{"compound": "TiPt3Au2", "space_group": "Cmmm", "method": "PBEsol", "elastic-constant Debye temperature T_D [K]": 279.8}
{"compound": "Ca₃O₆Te", "space_group": "R3̄", "method": "PBEsol", "elastic-constant Debye temperature T_D [K]": 525.8}
{"compound": "Ir₂Pt", "space_group": "P3̄m1", "method": "r2SCAN", "elastic-constant Debye temperature T_D [K]": 362.2}
{"compound": "BeSeTe₂Zn₂", "space_group": "P3m1", "method": "PBEsol", "elastic-constant Debye temperature T_D [K]": 267.2}
{"compound": "ordered ZnSn₀.₅Si₀.₅P₂", "space_group": "I4̄", "method": "LDA", "elastic-constant Debye temperature T_D [K]": 416.9}
{"compound": "Ta2Mo5", "space_group": "C2/m", "method": "PBEsol", "elastic-constant Debye temperature T_D [K]": 401.1}
{"compound": "Sr3Al2Sn4", "space_group": "C2/m", "method": "r2SCAN", "elastic-constant Debye temperature T_D [K]": 237.8}
{"compound": "BaSrPb2Se4", "space_group": "P2/m", "method": "PBEsol", "elastic-constant Debye temperature T_D [K]": 210.8}
{"compound": "Ca2CN2H2", "space_group": "P-3m1", "system": "on the lattice of Sr2CN2H2", "method": "AM05", "elastic-constant Debye temperature T_D [K]": 427.7}
{"compound": "Hf5Ir", "space_group": "C2/m", "method": "r2SCAN", "elastic-constant Debye temperature T_D [K]": 244.2}
{"compound": "BiNiO3", "space_group": "Imma", "method": "SevenNet-l3i5 (machine-learned potential)", "remark": "doubtful: it relaxed to a cell whose proportions differ from the given one's by over 8%", "elastic-constant Debye temperature T_D [K]": 236.7}
{"compound": "Ag₂Al₂CoCuTi₂", "space_group": "P4̄m2", "method": "r2SCAN", "remark": "doubtful", "elastic-constant Debye temperature T_D [K]": 331.7}
{"compound": "AgScSe₂", "space_group": "P3m1", "method": "PBEsol", "elastic-constant Debye temperature T_D [K]": 209.1}
{"compound": "Zn3SnHg2S6", "space_group": "P1", "method": "PBEsol", "elastic-constant Debye temperature T_D [K]": 164.7}
{"compound": "NbRh", "space_group": "Pmma", "method": "r2SCAN", "elastic-constant Debye temperature T_D [K]": 351.1}
{"compound": "hcp La", "space_group": "P63/mmc", "method": "r2SCAN", "elastic-constant Debye temperature T_D [K]": 130.5, "experiment": "La (β): Debye temperature 140 K (calorimetric, value at 0 K)"}